Q: What does r2SCAN+rVV10 give for HfSeTe (P3m1) (under biaxial strain of +1% in the (0001) plane)?
A: The energy relative to the unstrained cell is 1.821 meV/atom and the mean in-plane stress, positive in tension is 1.121 GPa.

Q: What does PET-OMat-S (machine-learned potential) give for Ga4In intermetallic (C2/m)?
A: The lowest optical phonon at the zone centre (negative if imaginary) is 45.33 cm⁻¹.

Task: estimate the DFT-r2SCAN result for LaCuAl2Ga intermetallic (I4mm) (under biaxial strain of -3% in the (001) plane).
Answer: density of states within about 0.2 eV of the Fermi level 0.254 states/eV per atom, energy relative to the unstrained cell 14.51 meV/atom and mean in-plane stress, positive in tension -4.096 GPa

Task: estimate the r2SCAN+SOC result for Au2Sn intermetallic (Cmc2_1).
Answer: density of states within about 0.2 eV of the Fermi level 0.349 states/eV per atom

Q: What does SevenNet-l3i5 (machine-learned potential) give for the yttrium indium carbide Y2InC (R-3m)?
A: The shear modulus (Hill average) is 38.71 GPa, the Young's modulus (Hill average) is 99.43 GPa, the elastic constant C11 is 137.9 GPa, the elastic constant C12 is 61.54 GPa, the elastic constant C13 is 41.35 GPa and the elastic constant C33 is 130.3 GPa.

Q: What does rVV10 give for F5N2P (P1)?
A: The shear modulus (Hill average) is 2.49 GPa, the Young's modulus (Hill average) is 6.66 GPa and the Poisson's ratio (Hill average) is 0.336.

Task: estimate the DFT-HSE06 result for CsKAl2Pb2 intermetallic (P4mm) (constrained to the CsKIn2Pb2 lattice) (remark: doubtful).
Answer: density of states within about 0.2 eV of the Fermi level 0.254 states/eV per atom

Task: estimate the DFT-PBEsol result for WRh2Al intermetallic (I4/mmm).
Answer: energy of formation -0.40 eV per atom